rev-vdW-DF2//r2SCAN+rVV10 predicts that α-quartz SiO2(0001) with 9.7 geminal silanols per nm², after adsorbing 0.7 HF per nm² (1.44 nm² cell) has a ΔE_vac vs. the unmodified surface (referenced to the potential deep in the slab) of -0.25 eV.
rev-vdW-DF2 predicts that H2 on the (110) surface of molybdenum precovered with 6.2 bromine atoms per nm² (1.12 nm² of surface per periodic cell) (remark: this method missed its lab check on clean surfaces) has an E_ads (negative if bound) of -0.32 eV.
harmonic free energies on optB88-vdW//rev-vdW-DF2 gives NH3 on HfN(100) with mixed Hf/N termination (1.03 nm² of surface per periodic cell) (remark: not checked against measurements; rough, and ignores reactions) a coverage in equilibrium with 10 Pa of NH3 at 200 °C of 4.9 per nm², a coverage in equilibrium with 10 Pa of NH3 at 300 °C of 0.0 per nm² and a coverage in equilibrium with 10 Pa of NH3 at 400 °C of 0.0 per nm².
DFT-LDA predicts that terbium-doped ZrO2 in the polar Pca2_1 phase, Tb on 6.25% of cation sites with compensating V_O on 1.56% of O sites (cell and ions relaxed to zero stress, single Zr30Tb2O63 SQS cell) (remark: not checked against measurements) has a bulk modulus (Voigt–Reuss–Hill average) of 224 GPa and a shear modulus (Voigt–Reuss–Hill average) of 97 GPa.
ωB97M-V//ωB97X-D3(BJ) predicts that dissociative electron attachment to gas-phase In(CF3)2 forming CF3⁻ and In(CF3) (remark: not checked against measurements) has a thermochemical threshold Eth(0 K) of -0.91 eV.
rev-vdW-DF2//r2SCAN+rVV10 gives the etch step (*Si)(*SiH)2SiH + CF2(g) → (*SiH)2SiH-CF2-*Si (CF2 inserting into the Si-Si back bond) on H-covered Si(110) with one adatom bound to each topmost Si (computational cell spanning 1.25 nm² in the surface plane) (remark: not checked against measurements) a pre-reaction adsorption energy (negative = favorable) of -0.15 eV and an energy of reaction (infinitely separated reactants to product) of -1.19 eV.
rev-vdW-DF2 gives a 5-layer stack of BN in Ab Bc Ab Ba Cb stacking (sites labeled bottom to top, uppercase for anions and lowercase for cations) (remark: not checked against measurements) an electrostatic potential offset of layer 2 relative to layer 1 (averaged over each layer's atoms, layers labelled from the bottom) of 157.0 mV, an electrostatic potential offset of layer 3 relative to layer 2 (averaged over each layer's atoms, layers labelled from the bottom) of -130.9 mV, an electrostatic potential offset of layer 4 relative to layer 3 (averaged over each layer's atoms, layers labelled from the bottom) of -8.2 mV and an electrostatic potential offset of layer 5 relative to layer 4 (averaged over each layer's atoms, layers labelled from the bottom) of -161.0 mV.
PBE0-D3(BJ) predicts that the gas-phase reaction AlCl2(NH2) → AlCl2 + NH2 has an Al-N bond length to the leaving ligand in the reactant of 1.746 angstrom, a summed Wiberg-Mayer bond order to the departing ligand of 0.94, a reciprocal of the compliance constant of the bond that breaks of 431 N/m, a Bader fragment charge of the leaving ligand before dissociation of -0.78 e and an electronic dissociation energy to frozen fragments of 447 kJ/mol.
LAK gives A15 Nb3Si [Pm-3n] (r2SCAN structure) (remark: the lattice has imaginary phonons at 295 K in one or more functionals) a ρλ at constant λ of 9.35 ×10⁻¹⁶ Ω m².
r2SCAN meta-GGA gives wurtzite AlN with Zn on 16.7% of the cation sites and Ti on 16.7% of the cation sites (stress-free, one quasi-random Al32Zn8Ti8N48 cell, lowest unconstrained path found for polarization reversal in 48 formula units) (remark: not checked against measurements) an activation barrier for ferroelectric switching of 83.6 meV per formula unit.
B3LYP-D4/C-PCM gives Si-Si bond breaking in SiH(GeH3)(SiH3)-SiH3 (cluster model of SiGe, etchant: HF, solvent: water) (3 additional explicit water molecules, 1 M etchant, associative mechanism) (remark: this method missed its lab check) a rise in G at 25 °C evaluated between the same two points as the ωB97M-V barrier of 136.6 kJ/mol.
HISS gives a vacant O site near the interface of SiO2 on 4H-SiC (0001) and (000-1) (depth 4.0 Å in a-SiO2 from interface 1, on Si-face 4H-SiC (0001), site with 2 Si bonds) (remark: one site in one model; a metastable level in HSE06; the same calculation in HSE06 missed its lab check) a thermodynamic transition level ε(+1/0) relative to the 4H-SiC valence band maximum of 0.14 eV.
r2SCAN+rVV10 gives a Cr atom (in C5CrO5; bonded to 5 C, and to Si and Ni of the surface) of reacted Cr(CO)6 (split into C5CrO5 (on Ni and Si) and CO (on Ni)) on bare NiSi(010), in the setting Pnma, whose b is the shortest axis (coverage 0.89 per nm²) (remark: the thin slab distorts; the surface is metastable, as it has a lower form; other products may be lower) a minimum Cr–C bond length of 1.76 angstrom, a longest Cr–C bond length of 2.04 angstrom, a d(Cr–Si_surf) of 2.63 angstrom, a d(Cr–Ni_surf) of 2.79 angstrom and a height relative to the topmost heavy atom of the surface before adsorption of 2.2 angstrom.
DD-RSH-CAM predicts that a P_{i} center in α-SnO [P4/nmm, No. 129] has a shortest P–Sn separation, defect charge -1 of 2.30 angstrom.
harmonic transition-state theory on r2SCAN+rVV10//rev-vdW-DF2 predicts that the formation of TaNI* and HI* from TaNI2* and H* on the nitrogen-terminated (10-11) facet of ε-TaN (remark: the same calculation in rev-vdW-DF2 missed its lab check on barriers; only an estimate, as no saddle converged) has a log10 of the forward reaction rate per site in s⁻¹ at unit coverages and 200 °C of -15.6, a log10 of the forward reaction rate per site in s⁻¹ at unit coverages and 300 °C of -10.7, a log10 of the forward reaction rate per site in s⁻¹ at unit coverages and 400 °C of -7.2 and a log10 kb (s⁻¹ per site, unit coverages) at 300 °C of 11.5.
scalar-relativistic MP2 gives an isolated Y⁰–Pd⁰ atom pair (lowest-energy electronic solution found, head-on encounter, energy as ECM) (remark: not checked against measurements) a r_min at 1 eV of 1.750 angstrom, a r_min at 3 eV of 1.687 angstrom, a r_min at 10 eV of 1.552 angstrom, a r_min at 30 eV of 1.370 angstrom, a r_min at 100 eV of 1.131 angstrom and a r_min at 300 eV of 0.910 angstrom.
RPBE//rev-vdW-DF2 predicts that the surface reaction CHNH_ads → CNH_ads + H_ads on single-crystal Ni(111) has a transition-state energy relative to the adsorbed reactant of 0.63 eV.
HSE06 ΔSCF on r2SCAN geometries gives an O atom (of a hydroxyl; neighbours Zn at 2.14 Å (which has 4 O), In at 2.20 Å (6 O), In at 2.40 Å (6 O); H at 1.002 Å; 1.0 Å from the defect) at interstitial H (charge -1; as a hydroxyl; nearest metals In at 2.2 Å, Zn at 2.4 Å, Zn at 2.5 Å, In at 2.5 Å and In at 2.9 Å) in amorphous indium gallium zinc oxide with an atomic ratio of In:Ga:Zn = 5:1:6 (remark: a learned potential made the glass; metals trap two of the electrons, and in HSE06 such forms are almost never as stable as charge +1; includes a lasting rearrangement of the glass; without the cell's charged background, about 0.2 eV higher per unit of positive charge) an O 1s core-level binding energy shift relative to the O average in the defect-free film of 1.21 eV.
r2SCAN+rVV10//rev-vdW-DF2 gives the reaction SiH4* + F* → SiH3* + HF* on Si-terminated NbSi2(10-12) (remark: the same calculation in rev-vdW-DF2 missed its lab check) a reaction barrier referenced to the separately adsorbed reactants of 1.75 eV.
PBEsol on HSE06 geometries predicts that a Fe_{Hf} center in monoclinic HfO2 (charge -1, spin 5/2, about C1 symmetry, nucleus: Hf with 7 O at 2.02 to 2.26 Å, 3.81 Å from the atom with the most spin) (remark: hardly checked against measurements for such a metal; the isotropic part lacks core polarization) has an isotropic hyperfine coupling constant of ¹⁷⁷Hf of 5.77 MHz and a ¹⁷⁷Hf anisotropic hyperfine parameter b (A∥ = a + 2b) of 0.41 MHz.
r2SCAN+rVV10 gives polar orthorhombic (Pca21) ZrO2 with Ca on 3.12% of the cation sites and Ta on 6.25% of the cation sites (stress-free, one quasi-random Zr29Ta2CaO64 cell, uniform polarization reversal with the polar and spacer layers swapping roles) a mean anion displacement relative to the cations of 0.575 angstrom and a path-averaged Z* per anion of -1.97 e.
r2SCAN+rVV10 gives a free-standing (001) film of 4 cation layers cut from polar orthorhombic (Pca21) ZrO2 (polar axis c, in-plane lattice relaxed, with areas as cut, bare, faces named by its polarization as cut) (remark: not checked against measurements; the film left that phase as it relaxed, and what it became depends on the search) an effective coordination number (ECN) in cation layer 1, counting from the positively polarised face of 5.1, an effective coordination number (ECN) in cation layer 2, counting from the positively polarised face of 6.2, an effective coordination number (ECN) in cation layer 3, counting from the positively polarised face of 6.2 and an effective coordination number (ECN) in cation layer 4, counting from the positively polarised face of 5.1.
HSE06 ΔSCF on r2SCAN+rVV10 geometries gives a C atom (bonded to 3 H and Al; C-Al 1.95 Å) of intact adsorbed AlMe3 on clean surface of InGaZnO4 in the amorphous phase (surface concentration Γ = 0.86 nm⁻²) (remark: not checked against measurements; one small patch, and a learned potential made the glass; at best metastable, as a reacted form is lower) a ΔEB(C 1s) relative to gaseous Me3Al (reference C bound to 3 H and Al) of -0.48 eV.
CCSD(T)//ωB97X-D3(BJ) predicts that gaseous GaMe3(PH3) (name: trimethyl(phosphine)gallium) (remark: not checked against measurements; the ion is at best metastable; a dipole-bound anion wouldn't show in this basis) has an adiabatic EA of -0.24 eV.